First-principles data

L10-ordered MnGa (110) (5.6 Å film) was studied in LDA, where its density of states within about 0.2 eV of the Fermi level equals 0.796 states/eV per atom, its spin polarisation near the Fermi level equals -1.77 % and its largest spin moment on one atom equals 2.468 μB. The neutral hydrogen interstitial in Cu-Al compound Cu₂Al₃ (space group P3̄m1, trigonal) (30-atom cell, Al-rich) was studied in PBEsol (remark: doubtful: it includes the strain energy of another functional's geometry), where its formation energy equals 0.65 eV. A neutral Mn vacancy (4-fold site) in Mn2CoCuSb2 (space group R3m) (24-atom cell) was studied in PBE, where its density of states within about 0.4 eV of the Fermi level equals 0.435 states/eV per atom, its spin polarisation near the Fermi level equals 48.81 %, its net spin moment of the cell equals 25.35 μB and its largest spin moment on one atom equals 3.570 μB. A sheet of SnZnSe2 (space group R3m) (1 layer) was studied in PBE+D3(BJ) (remark: doubtful), where its ionization potential equals 6.15 eV. Si₅C (100) (space group I4̄m2, tetragonal) (5.4 Å film, hydrogen-capped) was studied in PBEsol, where its surface energy relative to the bulk and H2 molecules equals -0.216 J/m². Within PET-OMat-S (machine-learned potential), Zn₂Ge₂As₃P (space group C2, monoclinic) is found to have a bulk modulus of 62 GPa. K₂Pb₂PSb (112̄0) (space group P3m1, trigonal) (4.4 Å film) was studied in LDA, where its electron affinity equals 3.04 eV. Within HSE06@PBE, ordered MoS₀.₅Se₁.₅ (space group Cm, monoclinic) is found to have a theoretical band gap of 1.16 eV. Within PET-OMAD-S (machine-learned potential), ordered GaAs₀.₂Sb₀.₈ (space group R3m, rhombohedral) is found to have an elastic constant C44 of 24.44 GPa. Within PBE, a gallium dopant on a silicon site in carborundum (space group I4̄m2, tetragonal) (under -1.2% of biaxial strain in the (001) plane, 1 in 16) is found to have a substitution energy of 2.62 eV. the indium gallium aluminum arsenide InGaAlAs₃ (space group Cm, monoclinic) was studied in PBE, where its lowest optical phonon at the zone centre (negative if imaginary) equals 61.15 cm⁻¹. Within PBE+D3(BJ), a sheet of VSnS4 (space group P2/m) (3 layers) is found to have a cleavage energy of 0.44 J/m2. Within SCAN, the (11-20) surface of Cs2ClI (space group R-3m) (10.0 Å film) is found to have an electron affinity of 0.91 eV. An antimony dopant on a germanium site (next to 1 Ge and 3 Si) in ordered Ge₀.₇₅Si₀.₂₅ (space group R3m, rhombohedral) (1 in 21) was studied in PET-OMAD-S (machine-learned potential), where its substitution energy equals 0.72 eV. Within r2SCAN, the vanadium tungsten niobium oxide VW₂NbO₈ (space group Pmmm, orthorhombic) (remark: doubtful) is found to have a lattice constant a of 2.772 Å, a lattice constant b of 6.848 Å, a lattice constant c of 6.940 Å, a density of 8.060 g/cm³, a mean distance to the nearest neighbour of 1.970 Å and a mean distance from W to its 6 nearest neighbours of 2.001 Å. Within TPSS, the Ta-Nb-Mo-Co compound TaNbMoCo₉ (space group R3m, rhombohedral) is found to have a density of states within about 0.4 eV of the Fermi level of 0.908 states/eV per atom. rhombohedral diindium trioxide (0001) (12.3 Å film) was studied in MACE-MPA-0 (machine-learned potential), where its surface energy equals 1.15 J/m2. Within vdW-DF-cx, wurtzite indium monophosphide (112̄0) (space group P6₃mc, hexagonal) (4.2 Å film) is found to have an ionization potential of 5.53 eV. In experiments on InP (F-43m), the ionisation energy is 5.75 eV. CuAgAl2S4 (space group I-4) was studied in rSCAN, where its hole mass (harmonic mean over directions) equals 1.051 m_e. A neutral Zn interstitial in Ni3Zn2O8 (space group P63mc) (26-atom cell) was studied in PBEsol+U, where its net spin moment of the cell equals 2 μB and its largest spin moment on one atom equals 0.853 μB. The (100) surface of HfGeO4 (space group Cmmm) (6.5 Å film) was studied in HSE06@PBE, where its theoretical band gap equals 3.43 eV. An oxygen dopant on a nitrogen site (site 2 of 2) in tantalum niobium nitride TaNbN (space group P31m, trigonal) (1 in 9) was studied in PBE, where its substitution energy equals -0.45 eV. Within WC, SnSi₄C₃Ge₂ (112̄0) (space group R3m, rhombohedral) (7.0 Å film) (remark: doubtful: it includes the strain energy of another functional's geometry) is found to have a surface energy of 1.02 J/m2. Within PBE, an aluminum dopant on a germanium site (2-fold site) in ordered GeS₀.₅Te₀.₅ (space group Pm, monoclinic) (under +0.8% of biaxial strain in the (001) plane (on the ordered crystal's own axes), 1 in 16) is found to have a lattice constant a of 4.384 Å, a lattice constant b of 4.039 Å, a lattice constant c of 5.918 Å, a mean distance from the doped site to its 2 nearest neighbours of 2.391 Å and a change in volume per atom of -2.369 %.